| crystal | space group | method | net magnetic moment μ [μB/atom] |
|---|---|---|---|
| ZrMnCoNi | F-43m | r²SCAN | 1.50 |
| HSI | P21 | r2SCAN+D4 | 0.00 |
| AgRu₂Mn₆ | I4/mmm | r²SCAN | 0.00 |
| VAlO₃ | R3c | GGA-PBE | 0.40 |
| HfCuCsS₃ | Cmcm | r2SCAN+rVV10 | 0.00 |
| Na₂C₂ | Pa3̄ | r²SCAN | 0.00 |
| RbSrCO₃F | P6̄m2 | HSE | 0.00 |
| LaPd2In | P63/mmc | r²SCAN | 0.00 |
| MnO(OH)2 | Cc | r2SCAN+U+rVV10 | 0.00 |
| WFeB2 | Pnma | r²SCAN | 0.00 |
| Al₄Ni₂La₁₃ | Immm | r²SCAN | 0.00 |
| Re₂SnO₆ | C2/m | r²SCAN | 0.00 |
| Cd₂BaSb₂ | P3̄m1 | HSEsol | 0.00 |
| MgLiKTe₂ | P3m1 | r²SCAN | 0.00 |
| MnO₂ | Pnnm | r2SCAN+U | 0.00 |
| Li9Cr2N7 | C2 | r²SCAN | 0.00 |